HSE06 run on sinoite (Si₂N₂O), interstitial H (Hᵢ) diffusion, path: the lowest for long-range travel along one line, charge +1 (remark: a rival form or path lies close; not checked against measurements) finished: lowest principal component of the activation elastic dipole tensor, transition state minus the orientation average of the ground state (positive if the crystal expands) = -1.9 eV, intermediate principal value of the saddle-point elastic dipole tensor relative to the orientation-averaged ground state (positive = expansive) = 3.6 eV, max. principal value of the migration dipole tensor, transition state minus orientational average of the ground state (> 0 for expansion) = 7.0 eV
r2SCAN+rVV10 run on amorphous SiO₂ with one OH group per six Si atoms (Si₃₆O₇₅H₆ model), one H2O molecule, lowest-energy interstitial site of one cell, centre 1.99 Å from the nearest pristine host atom, shortest contact with the host O···H 1.74 Å, static configuration (remark: the glass is a bond-switching model) finished: q_Bader(molecule) = 0.01 e, maximum bond length in the molecule = 0.978 angstrom, maximum atomic displacement of the glass = 0.42 angstrom, deformation energy of the glass = 0.21 eV
r2SCAN run on amorphous 1:3:2 indium-gallium-zinc oxide, O atom (bonded to 2 Ga and 1 Zn at 1.82 to 1.99 Å), quenched structure 5, no defects (remark: such values missed their lab check; a learned potential made the glass) finished: nuclear quadrupole coupling constant C_Q of ¹⁷O = 4.47 MHz, asymmetry η_Q of the quadrupole coupling tensor = 0.87
PBEsol on HSE06 geometries run on monoclinic HfO₂, V_Hf center, charge -1, spin 1/2, about C1 symmetry, nucleus: O with 2 Hf at 1.91 to 1.96 Å, 2.55 Å from the atom with the most spin (remark: the state is in doubt) finished: isotropic ¹⁷O HFCC = -6.21 MHz, anisotropic part b of the ¹⁷O hyperfine interaction (A∥ = a_iso + 2b) = -6.72 MHz, ¹⁷O quadrupolar coupling constant C_Q = 1.06 MHz, Voronoi spin population of the atom = 0.042 electrons
transition-state theory with Eckart tunneling on PBE0-D3(BJ)//ωB97X-D3(BJ) run on silyl-transfer reaction SiH₂Cl₂ + SiHCl₃ → SiH₂ClSiCl₃ + HCl in the gas phase (remark: not checked against measurements) finished: decadic logarithm of the reaction rate constant in cm³ per molecule per second at 100 °C in the high-pressure limit = -46.8, decadic logarithm of the reaction rate constant in cm³ per molecule per second at 200 °C in the high-pressure limit = -40.0, decadic logarithm of the reaction rate constant in cm³ per molecule per second at 300 °C in the high-pressure limit = -35.5, decadic logarithm of the reaction rate constant in cm³ per molecule per second at 400 °C in the high-pressure limit = -32.3
r2SCAN run on Th solute at the Σ5(310)[001] STGB in fcc Ir, areal solute density 1/0.94 nm⁻² (remark: only its sign was checked against measurements) finished: change in Griffith work of interfacial separation per solute atom (Rice-Wang, negative if embrittling), solute kept at the site where cleavage finds it = -1.16 eV, Δ(2γ_int), solute left at its as-cleaved site = -0.20 J m-2
transition-state theory on optB88-vdW//r2SCAN+rVV10 (no better than guessing on published processes) run on bare TiN(100) versus amorphous SiO2 with 4.1 OH per nm², initial uptake of tricarbonyl(1,3-cyclohexadiene)ruthenium after the inhibitor bis(dimethylamino)dimethylsilane (100 Pa; a layer with a one-molecule gap in each cell wherever it stays), precursor at 10 Pa (remark: r2SCAN+rVV10 missed its lab check on sticking probabilities; first steps on ideal surfaces, not a film's selectivity; one patch of a glass that a learned potential made; the limits are for a further step that takes 1 s or no time; the slab has a lower form; this approach missed its lab check on selectivity; uptake on SiO2 may be too high; uptake on TiN(100) is rough) finished: log₁₀ of uptake rate on TiN(100) over SiO₂ (lower limit, 150 °C) = 8.3, log₁₀ of uptake rate on TiN(100) over SiO₂ (lower limit, 250 °C) = 6.8, log₁₀ of uptake rate on TiN(100) over SiO₂ (lower limit, 350 °C) = 5.7, upper limit of lg(R_TiN(100)/R_SiO₂) at T = 150 °C = 11.1, upper limit of lg(R_TiN(100)/R_SiO₂) at T = 250 °C = 8.0, upper limit of lg(R_TiN(100)/R_SiO₂) at T = 350 °C = 8.5
ωB97X-D3(BJ) run on gaseous GeClBr3⁻, doublet, anion of: tribromochlorogermane finished: Hirshfeld atomic charge of Ge = 0.20 e, Hirshfeld atomic charge of Cl = -0.26 e, least positive Hirshfeld charge at a single Br center = -0.34 e, maximum Br partial atomic charge (Hirshfeld) = -0.26 e, net Hirshfeld spin population at the Ge site = 0.31, net Hirshfeld spin population at the Cl site = 0.06
scalar-relativistic Hartree-Fock run on an isolated pair of neutral Ge and Ba atoms, lowest electronic state found, head-on collision, by centre-of-mass energy (remark: not checked against measurements) finished: r_min(E = 1000 eV) = 0.669 angstrom, r_min(E = 3000 eV) = 0.4722 angstrom
r2SCAN run on Ga1 In1 O4 Zn1 (P2/m), Fᵢ center, Ga and Zn ordered in rows, charge -1, Cs symmetry, atom: the defect's F, with 1 Ga, 2 Zn and 6 O as neighbours finished: Einstein wavenumber ν̃_E in the stiffest direction with the remaining atoms held fixed = 468 cm-1, ν̃_E (intermediate-stiffness axis, all other atoms fixed) = 467 cm-1, Einstein-oscillator wavenumber ν̃_E for one atom vibrating along its axis of smallest force constant in an otherwise rigid lattice = 288 cm-1
r2SCAN+rVV10+SOC run on Sb atom occupying the N lattice site of a freestanding h-BN single layer (remark: such values missed their lab check) finished: (+/0) level relative to the valence band maximum = -0.37 eV, ε(+1/0) − E_vac = -6.41 eV, (0/−) level relative to the valence band maximum = 4.87 eV, ε(0/-1) − E_vac = -1.17 eV
rev-vdW-DF2 run on CH₃NCH₂ + O → CH₃NCH + OH reaction with all species adsorbed on Ru(0001) (remark: this method missed its lab check) finished: barrier height from the separately adsorbed reactants = 1.29 eV
ωB97M-V/C-PCM//B3LYP-D4 run on Si–O bond scission in Si(CH₃)₂F-OSiH₃, a molecular model of low-k organosilicate glass, via acidic hydrolysis with H₃O⁺ in water, associative attack at 1 molar etchant, with 3 more water molecules included explicitly (remark: this method missed its lab check; probably too high, as the hydronium must stay beside the bond) finished: Gibbs energy of activation at 25 °C taken as the largest increase from the reactants or any preceding minimum = 95.5 kJ mol⁻¹, per-bond log10 TST rate (rate in s⁻¹) for 1 M etchant at T = 25 °C = -3.9
r2SCAN+rVV10 run on initially bare monoclinic ZrO2(-111), after adsorbing 1.5 HBr per nm², reaction HBr(g) → HBr(surface, split or whole), 1.33 nm² cell (remark: not checked against measurements) finished: average reaction energy from zero to this coverage = -2.25 eV, mean ΔE_rxn from 0.8 nm⁻² up to this coverage = -2.25 eV
r2SCAN+rVV10 run on a-SiO₂ (4.1 OH/nm²), reaction C3H9Si* + NH3 → C3H11NSi + H* at a full inhibitor layer of (dimethylamino)trimethylsilane (bound by SiMe3(NMe2) + H* → SiC3H9* + C2H7N; 2.8 per nm²), 1.45 nm² supercell (remark: one patch of a glass that a learned potential made; the slab has a lower form) finished: Bader atomic charge of the O atom taking part in the reaction, at the transition state = -1.61 e, Bader atomic charge of the Si atom taking part in the reaction, at the transition state = 3.00 e, Bader atomic charge of the N atom taking part in the reaction, at the transition state = -1.29 e, Bader atomic charge of the H atom taking part in the reaction, at the transition state = 0.44 e
r2SCAN run on amorphous In-Ga-Zn oxide (In:Ga:Zn = 2:3:1), O atom (bonded to 3 In; 3.29 Å from the defect) at an O vacancy (charge +2; the missing O was bonded to 2 In, 1 Ga and 1 Zn; nearest metals Ga at 1.7 Å, Zn at 2.1 Å, In at 2.4 Å, In at 2.5 Å and In at 3.5 Å) (remark: such values missed their lab check; a learned potential made the glass; includes a lasting rearrangement of the glass) finished: nuclear quadrupole coupling constant C_Q of ¹⁷O = -4.56 MHz, asymmetry η_Q of the quadrupole coupling tensor = 0.56